r²SCAN gives hexagonal perovskite Ba3LaO9Ru2 an electron effective mass m_n* (density of states) of 2.8 m_0, a conduction band effective density of states N_c at 300 K of 1.2e+20 per cm³, a separation between the lowest conduction band and the next one of the same spin of 0.00 eV, a m_h* of 9.1 m_0, a density of states effective mass of holes of 6.9 m_0 and an effective density of states at the valence band edge at 300 K of 4.6e+20 per cm³.